First-principles data

CrCo₅As (chromium cobalt arsenide) in P4/mmm, neutral Co-on-Cr antisite defect, 28-atom cell, from the pure elements by GGA-PBEsol (remark: doubtful) → defect formation enthalpy ΔHf 0.94 eV
V2CuAu3 in Pm by PET-OMat-S (machine-learned potential) → Voigt–Reuss–Hill shear modulus 38.95 GPa, Hill Young's modulus EH 105.3 GPa, Γ-point frequency of the computational cell's topmost phonon branch 207.8 cm⁻¹, Poisson's ratio (Voigt–Reuss–Hill average) 0.351, polycrystalline P-wave velocity 3.552 km s⁻¹, speed of sound (shear waves, polycrystal) 1.701 km s⁻¹
CaIrNiP₂ (calcium iridium nickel phosphide) in I-4m2 by r²SCAN+rVV10+SOC → density of states within about 0.4 eV of the Fermi energy 0.576 states/eV per atom
PdCrO₄ (palladium chromium oxide) in Cmmm, (010)-oriented surface, 9.5 Å film by GGA-PBEsol → magnetic moment 0.14 μB per atom
Cu₂TlAlS₄ (copper thallium aluminum sulfide) in I-4 by r²SCAN → hole effective mass mh* harmonically averaged over directions 0.283 m_0, Voigt–Reuss–Hill shear modulus 28.65 GPa, Hill Young's modulus EH 76.14 GPa, elastic constant C11 97.88 GPa, elastic constant C12 61.10 GPa, elastic constant C13 62.87 GPa
La₂Cu₄AsP₂ in C222₁ by GGA-PBEsol → density of states within about 0.4 eV of the Fermi energy 0.456 states/eV per atom, formation energy referenced to the I-4m2 phases of La₂Cu₄P₃ and La₂Cu₄As₃ -8.111 meV atom⁻¹
Zn₂Cd₂SSeTe₂ in Amm2 by GGA-PBEsol → hole effective mass mh* harmonically averaged over directions 0.152 m_0, formation energy referenced to the Amm2 phases of Cd₄SSeTe₂ and Zn₄SSeTe₂ 11.86 meV atom⁻¹
BaCuTeO₆ in P312, (11-20)-oriented surface, 10.3 Å film by r²SCAN → conduction band minimum below the vacuum level 6.91 eV
K2MgC2O6 in R-3m, neutral Mg vacancy, 44-atom cell by r²SCAN → calculated width of the largest electronic gap close to EF 5.191 eV, calculated ε(lowest unoccupied) − ε(highest occupied) 0.075 eV
Pt8Te7Se in R3m by r²SCAN+D3(BJ) → average volume per atom 22.4 Å³ per atom
U3Sb4 in I-43d, Ta substituting for U, 1 in 12 by DFT-LDA → energy of substitution 1.14 eV
ordered AlP₀.₅Sb₀.₅ in Fdd2 by HSE → average volume per atom 24.4 Å³ per atom
Sb₂S₂Se in R3m, Se-site O, 1 in 7 by MACE-MPA-0 (machine-learned potential) (remark: doubtful: it includes the strain energy of another functional's geometry) → energy of substitution -1.51 eV
melilite-type Ba₂CuGe₂O₇, O-site P (next to 2 Ge), 1 in 28 by optB86b-vdW → net μ_spin per cell 4.988 μ_B, largest on-site spin moment 0.598 μ_B
Ca₂Pd₃NiAs₄ (calcium palladium nickel arsenide) in P-4m2, neutral Ni-on-As antisite defect (site 2 of 3), 30-atom cell, from the pure elements by OFR2 (remark: doubtful: it includes the strain energy of another functional's geometry) → defect formation enthalpy ΔHf 0.80 eV
rhombohedral double perovskite Ba₂BiSbO₆, Ba-site Sr, 1 in 8 by HSE → calculated width of the largest electronic gap close to EF 2.975 eV, calculated ε(lowest unoccupied) − ε(highest occupied) 2.975 eV
ordered CdS₀.₇₅Se₀.₂₅ in R3m, neutral Se monovacancy (site 1 of 2), 48-atom cell by HSE → calculated width of the largest electronic gap close to EF 1.732 eV, calculated ε(lowest unoccupied) − ε(highest occupied) 1.732 eV
Y₂Ni₄ZnAs₃ (yttrium nickel zinc arsenide) in P-4m2, neutral Y monovacancy, 30-atom cell by r²SCAN → average outward displacement of the defect's nearest neighbors -0.009 Å, largest displacement of a host atom 0.064 Å
MgAl₂O₄ (magnesium aluminum oxide) in Cmcm, Mg-site vanadium, 1 in 10 by r²SCAN+D3(BJ)-ATM → net μ_spin per cell 3 μ_B, largest on-site spin moment 2.337 μ_B
Cs₄RuO₄ (cesium ruthenium oxide) in C2/m by GGA-PBEsol → E_f -1.25 eV/atom
Mg₅Zn intermetallic in P4/mmm, (110)-oriented surface, 11.2 Å film by HSE → density of states within about 0.2 eV of the Fermi energy 0.432 states/eV per atom
KAuHgS₂ (potassium gold mercury sulfide) in P-1, neutral Ar interstitial, 30-atom cell by DD-RSH-CAM → calculated width of the largest electronic gap close to EF 3.252 eV, calculated ε(lowest unoccupied) − ε(highest occupied) 3.252 eV
Hf₃ZrCN₂ in R3m by HSE → calculated VBM–CBM gap 0.00 eV
Ag₃CuF₈ (silver copper fluoride) in R-3m by r²SCAN → largest on-site spin moment 1.088 μ_B
Al₂O₃ (aluminum oxide) in P6₃/mmc, neutral Al monovacancy (5-fold site), 40-atom cell by r²SCAN → net μ_spin per cell 3 μ_B, largest on-site spin moment 0.459 μ_B
Ga₆AlSb₇ (gallium aluminum antimonide) in R3, neutral Sb monovacancy (site 3 of 3), 28-atom cell by r²SCAN → average outward displacement of the defect's nearest neighbors -0.330 Å, largest displacement of a host atom 0.395 Å
W₅Ag₂ intermetallic in C2/m by r²SCAN → cell length a 18.67 Å, length of lattice vector b 4.516 Å, cell parameter along the c axis 2.709 Å, D_calc 16.58 g/cc, mean nearest-neighbour (NN) spacing 2.690 Å, lattice angle β of the conventional cell 95.63 degrees
SrNi₄In₂ intermetallic in I4/mcm, (101)-oriented surface, 13.8 Å film by BEEF-vdW → E_vac − EF 3.75 eV
In5Te2Se2S in R3m by HSE → density of states within about 0.2 eV of the Fermi energy 0.357 states/eV per atom
Fe3Al2Ge in P63/mmc by r²SCAN → magnetic moment 0.94 μB per atom
Pd₂Au₅Zn intermetallic in Pbam, neutral Au-on-Pd antisite defect, 32-atom cell by HSE → density of states within about 0.4 eV of the Fermi energy 0.210 states/eV per atom
CaRuCoSi₂ (calcium ruthenium cobalt silicide) in I-4m2, (100)-oriented surface, 12.0 Å film by MS-B86bl → density of states within about 0.2 eV of the Fermi energy 0.559 states/eV per atom